DFT results

At the r²SCAN+rVV10 level, CsLi$_2$BrCl$_2$ (space group Cmcm) shows a distance to the next valence band of 0.07 eV.

At the r²SCAN+rVV10 level, CaAgScTe₃ (space group #12) shows a distance to the next valence band of 0.27 eV.

At the r²SCAN+rVV10 level, stannous sulfide (space group Fddd) shows a distance to the next valence band of 0.01 eV.

At the DFT (r2SCAN) level, Ga2Al2As2O9 (space group Pbam) shows a distance to the next valence band of 0.00 eV.

At the DFT (r2SCAN) level, ordered KMg$_{0.5}$Zn$_{0.5}$F$_3$ (space group P4/mmm) shows a distance to the next valence band of 0.57 eV.

At the DFT (r2SCAN) level, Li2Ba2Pb7(P4O13)2(P2O7)2 (space group P-1) shows a distance to the next valence band of 0.00 eV.

At the r²SCAN+rVV10 level, C21H15BrN2S (space group P-1) shows a distance to the next valence band of 0.01 eV.

According to DFT (r2SCAN), BiTa$_7$O$_{19}$ (space group P6$_3$22) has a distance to the next valence band of 0.00 eV.

At the DFT (r2SCAN) level, Rb$_3$Cu$_5$O$_4$ (space group P2$_1$/c) shows a distance to the next valence band of 0.00 eV.

According to DFT (r2SCAN), CaLa$_2$HfO$_6$ (space group P2$_1$/c) has a distance to the next valence band of 0.00 eV.

According to r²SCAN+rVV10, BaThSb$_2$ (space group R-3m) has a distance to the next valence band of 0.00 eV.

At the DFT (r2SCAN) level, Na3Li5Cl8 (space group R-3m) shows a distance to the next valence band of 0.00 eV.